Simulation summary

Task: estimate the r2SCAN+rVV10 result for AuSO4 (space group Pbca).
Answer: B/G ratio 2.10, longitudinal sound velocity vL 2.70 km/s, S-wave velocity VS 1.46 km/s, average sound velocity 1.62 km/s, ΘD 199 K and amorphous limit of the lattice thermal conductivity 0.53 W/m-K

Q: What does r²SCAN give for Au5Pd2Y (space group No. 55)?
A: The Fermi-level density of states g(EF) in the presence of SOC is 0.27 per eV per atom.

Task: estimate the r²SCAN result for Al2SrGe2 (space group No. 164).
Answer: real relative permittivity (n² − k²) at 633 nm 19 and optical dielectric constant (imaginary part, 633 nm) 9.6

Q: What does r2SCAN+rVV10 give for InRhBa2 (space group No. 8)?
A: The ⟨q_Bader⟩(Ba) is 0.82 e, the ⟨q_Bader⟩(Rh) is -1.32 e and the ⟨q_Bader⟩(In) is -0.32 e.

Task: estimate the r²SCAN result for Ru-99 Mossbauer data on RuHfGe (space group No. 189).
Answer: Ru isomer shift relative to Ru metal -0.36 mm/s, eQV_zz(Ru) 0.18 mm/s, principal EFG component Vzz at the Ru site 2.28 ×10²¹ V/m² and quadrupole asymmetry parameter for ruthenium 0.18

Q: What does r2SCAN+U give for MoUCsO6 (space group No. 74)?
A: The calculated Eg is 0.07 eV.

Q: What does r²SCAN give for holmium sesquioxide (space group No. 12)?
A: The C44 is 43.7 GPa, the C55 is 82.4 GPa, the C66 is 104 GPa, the C15 is 19.5 GPa, the C25 is 19.2 GPa and the C35 is -5.7 GPa.

Task: estimate the r2SCAN+rVV10 result for C6H8N2O2 (space group P21/c).
Answer: m*_DOS (electrons) 5.5 m_e, conduction band effective density of states Nc at 300 K 3.2e+20 cm⁻³, energy separation between the two lowest conduction bands 0.00 eV, effective hole mass 3.5 m_e, hole density-of-states effective mass 4.4 m_e and effective density of states for holes at T = 300 K 2.3e+20 cm⁻³

Q: What does r²SCAN give for Pt3In2Sb (space group Cmcm)?
A: The Sb 5s electron count per atom (filled states) is 1.6, the occupied Sb 5s band centre relative to EF is -9.98 eV, the Sb 5p electron count per atom (filled states) is 3.1 and the occupied Sb 5p band centre relative to EF is -4.28 eV.

Q: What does r²SCAN give for dipotassium hydrogen cyanurate (space group No. 63)?
A: The linear pressure coefficient of Eg is -36.5 meV/GPa, the calculated band-gap deformation potential dE_g/d ln V is 1.08 eV, the calculated slope of the minimum direct gap vs. ln(V/V0) is 1.11 eV and the K is 29.6 GPa.

Q: What does r²SCAN give for Y2ScGaO (space group P4/mmm)?
A: The ΔHf is -1.56 eV/atom.

Task: estimate the r²SCAN result for Al19Ni5Gd3 (space group No. 63).
Answer: ⟨V_Bader⟩(Gd) 17.9 Å³, ⟨V_Bader⟩(Ni) 28.0 Å³ and ⟨V_Bader⟩(Al) 12.7 Å³